1. aqueous cleavage of the Si-O bond of Si(C3H7)(OH)2-OSiH3 (a cluster model of a low-k film or a silane's monolayer) by water (helped by H3PO4), associative attack at 1 molar etchant, with 3 more water molecules included explicitly: ωB97M-V/SMD//B3LYP-D4 (remark: this method missed its lab check) Gibbs energy barrier at 25 °C (largest rise from the reactants or any minimum reached first) 92.6 kJ/mol, log10 of the Eyring rate per bond in s⁻¹ (25 °C, 1 mol/L of etchant) -3.4, log10 of the second-order Eyring rate constant per bond in L mol⁻¹ s⁻¹ (25 °C, dilute limit) -3.4
2. amorphous SiO2 bearing 4.1 OH per nm², with adsorbed CF4, not dissociated, surface concentration 0.69E14 cm-2: HSE06-D3//r²SCAN+rVV10 (remark: the same calculation in r2SCAN+rVV10 missed its lab check; one small patch, and a learned potential made the glass; the surface is metastable, as it has a lower form) adsorption energy (negative if bound) -0.26 eV
3. rutile TiO2 supercell (8 formula units) with 2 In and 2 Ta substituting for Ti atoms, lowest arrangement found, stress-free, space group Ima2, the ideal rutile cell's axes a ≤ b: DFT (PBEsol) (remark: the same calculation in PBEsol on the r2SCAN+rVV10 structure missed its lab check) optical permittivity along a 5.89, optical permittivity along b 5.89, optical permittivity along c 6.64
4. wurtzite CoO(0001) with 5.7 bridging OH per nm² (a model of native cobalt oxide), inhibitor layer of (dimethylamino)trimethylsilane (bound by SiMe3(NMe2) + H* → SiC3H9* + C2H7N), A = 1.40 nm² per cell: r²SCAN+rVV10 (remark: this method missed its lab check on layers' densities and losses; this layer may not form) saturation coverage (until sites run out or further molecules gain over 0.5 eV less than the first) 2.8 molecules per nm²
5. InGaZnO4 [P2/m], Zn-N pair (Zn_Ga–N_O), Ga and Zn ordered in rows, charge +1, spin 1/2, on the O site with 2 Ga and 2 Zn at a mean 1.99 Å, about Cs symmetry, nucleus: Ga with 3 O at 1.84 Å and 1 N at 1.88 Å, 1.88 Å from the atom with the most spin: r²SCAN on HSE06 geometries (remark: this charge is never the stable one; the isotropic part lacks core polarization; in a test radical the isotropic part was over 25% off the all-electron value) isotropic ⁶⁹Ga hyperfine coupling a -81.3 MHz, axial ⁶⁹Ga hyperfine coupling b (A∥ = a + 2b) 2.32 MHz
6. Si-I, F-Au pair (F_i–Au_Si), charge -1, spin 1/2, about Cs symmetry, nucleus: Si with 4 Si at 2.35 to 2.36 Å, 3.79 Å from the atom with the most spin: hybrid DFT (HSE06) (remark: sensitive to the k-mesh; the isotropic part lacks core polarization) principal ²⁹Si hyperfine value (smallest in size) -23.6 MHz, principal ²⁹Si hyperfine value (middle in size) -24.5 MHz, principal ²⁹Si hyperfine value (largest in size) -35.6 MHz
7. Al(Hf) substitutional point defect at the 180° domain wall with (010) wall plane in FE orthorhombic Pca2_1 Hf0.5Zr0.5O2, with the tetragonal pattern kept and the polar layers in register, cations ordered in planes that alternate along c, at -2% biaxial strain across the polar axis, charge -1, defect at (0, 0, 0) of the non-polar parent's cell, one defect per 53 Å² of wall: HSE06 on r²SCAN+rVV10 geometries (remark: not checked against measurements; the periodic cell distorts the wall's potential step; uncorrected for its images' field, which can attract the wall) size of its energy difference between the two domains 0.021 eV
8. gas-phase reaction SiH3(NSi2H6) → SiH2(NSi2H6) + H, NSi2H6: disilylamido: PBE0-D3(BJ) bond dissociation enthalpy at 298 K 362.3 kJ/mol, reaction entropy at 298 K and 1 bar 131 J/(mol K)
9. the reaction RuCp2* → Ru(Cp)* + (Cp)* on Ru(0001) precovered with 5.0 O per nm², 1.59 nm² cell: harmonic transition-state theory on rev-vdW-DF2 (remark: this method missed its lab check on clean surfaces' barriers; DFT didn't follow the whole path; may be too fast, as any rise to the separated fragments isn't counted) log10 of the forward rate constant in s⁻¹ (200 °C) -1.3, log10 of the forward rate constant in s⁻¹ (300 °C) 1.0, log10 of the forward rate constant in s⁻¹ (400 °C) 2.7, log10 of the reaction probability per collision from the gas (300 °C, if the layer doesn't block it) -6.5
10. gaseous TaEt: ωB97M-V//PBE0-D3(BJ) ground-state spin multiplicity 3
11. an isolated pair of neutral As atoms, lowest electronic state found, relative to the separate atoms: scalar-relativistic CCSD(T) (remark: not checked against measurements) interaction energy (0.7 Å apart) 555.9 eV, interaction energy (0.8 Å apart) 314.3 eV, interaction energy (0.9 Å apart) 186.7 eV, interaction energy (1 Å apart) 115.6 eV, interaction energy (1.1 Å apart) 73.16 eV, interaction energy (1.2 Å apart) 46.32 eV
12. HF attack on a Si(CH3)(NH2)2-NHSiH3 cluster representing SiCN with Si–N bond rupture in aqueous medium, 3 added explicit waters, c(etchant) = 1 mol/L, associative path instead of the lowest path located: ωB97M-V/SMD//B3LYP-D4 (remark: this method missed its lab check; ωB97M-V's Si-N barriers are far below those from measured etch rates) Gibbs energy barrier at 25 °C (largest rise from the reactants or any minimum reached first) 66.3 kJ/mol
13. Al2Sc [Fd-3m], Al-on-Sc antisite: r²SCAN + dilute-defect thermodynamics with r²SCAN vibrations (remark: not checked against measurements) log10 of the equilibrium concentration per lattice site at 400 °C (stoichiometric crystal) -10.8, log10 of the equilibrium concentration per lattice site at 400 °C (0.2 at.% excess Al) -2.7, log10 of the equilibrium concentration per lattice site at 400 °C (0.2 at.% excess Sc) -19.0
14. O vacancy decorated with NH near the interface of amorphous SiO2 on amorphous InGaZnO4, a-InGaZnO4 side of interface 2, d = 1.2 Å: HISS (remark: one site in one model; a metastable level in HSE06; the glass itself may hold the carrier; the same calculation in HSE06 missed its lab check) transition level above valence band of amorphous InGaZnO4 (+1/0) 0.90 eV
15. CH3CCH2(ads) on NiSi(111) with Ni/Si termination: optB88-vdW//rev-vdW-DF2 (remark: the same calculation in rev-vdW-DF2 missed its lab check) formation energy (against CH4(g) and H2(g)) 1.35 eV
16. Y-doped wurtzite GaN with Y on 33.3% of cation sites, (0001) film, 0% biaxial strain, Ga32Y16N48 SQS cell, homogeneous polarization switching via the h-BN-like structure: DFT-LDA (remark: the same calculation in r2SCAN+rVV10 missed its lab check; real films switch at far lower fields) intrinsic coercive field from the path's steepest slope (forward) 27.5 MV/cm, intrinsic coercive field from the path's steepest slope (backward) 27.6 MV/cm